compound; system; functional; remark; ΔE_seg for the preferred segregation site, vs an interstitial site in bulk NiAl (<0 = bound) [eV]
interstitial F at the coincidence interface of NiAl(110) with O-terminated α-quartz SiO2(0001); one solute atom per 1.74 nm², matched at 15:8 surface cells, rotated by 30°, SiO2 strained by 2.9% and 0.8%; RPBE; "not checked against measurements; an idealized interface, with no sites tried inside the SiO2; the partner has distorted"; -3.82
interstitial N at the Σ5 (310)[001] symmetric tilt grain boundary in CsCl-type NiAl; one solute atom per 0.78 nm²; RPBE; not checked against measurements; -1.25